Simulation summary

1. V_O defect in the vicinity of the polar-face 4H-SiC/nitrided SiO2 interface, 0.9 Å into the amorphous SiO2 from interface 1, the Si face, (0001), of 4H-SiC against nitrided SiO2: HISS (remark: one site in one model; a metastable level in HSE06; the same calculation in HSE06 missed its lab check) +2/+1 CTL referenced to the 4H-SiC VBM 0.80 eV, +1/0 CTL referenced to the 4H-SiC VBM 0.34 eV